DFT results

In experiments on RuZrSi (Fe2P type, P-62m) at ambient pressure, the band gap is 0 eV (a metal, no gap). hexagonal RuZrSi [P-62m] (under 3 GPa) was studied in PBEsol, where its calculated band gap equals 0.0 eV.
rhombohedral Ni4Co2Fe [R-3m] was studied in PW91, where its electronic density of states near the Fermi level (within about 0.2 eV) equals 1.077 states/eV per atom, its spin polarisation near the Fermi level equals -66.80 % and its maximum local spin moment equals 2.424 μ_B.
Within MACE-MPA-0 (machine-learned potential), orthorhombic TaPb2ScO6 [Imm2] (ordered Pmm2 structure with 100% unlike-atom pairs) is found to have a largest normal-mode wavenumber at the simulation cell's Brillouin-zone center of 774.5 cm⁻¹ and an E − E(Amm2 ordering) of -18.30 meV atom⁻¹.
Within r2SCAN, monoclinic MnCdSe2 [Pm] ((100) biaxial strain, ε = +1%) is found to have a net spin moment of 0.0 μB per atom.
Within PBE, tetragonal YSi2NbO8 [I-4m2] is found to have a ρ_calc of 4.485 g cm⁻³, an average nearest-neighbour interatomic distance of 1.730 Å, an a of 6.733 Å, a c of 5.978 Å and a mean distance d_avg of the 8 nearest atoms from the Y site of 2.298 Å.
rhombohedral GeSb2S4 [R3m] was studied in rev-vdW-DF2, where its a equals 3.864 Å, its c equals 37.70 Å, its ρ_calc equals 4.541 g cm⁻³, its average nearest-neighbour interatomic distance equals 2.660 Å and its minimum nearest-neighbour distance for Ge equals 2.522 Å.
Within PBEsol, monoclinic GaInN2 [Cm] is found to have a conduction-band effective mass of 0.06 mₑ.
orthorhombic CrTa2C3 [Immm] ((001) biaxial strain, ε = -2%) was studied in MACE-MPA-0 (machine-learned potential), where its energy relative to the unstrained structure equals 14.34 meV atom⁻¹ and its mean in-plane stress σ_∥ (positive = tensile) equals -11.43 GPa.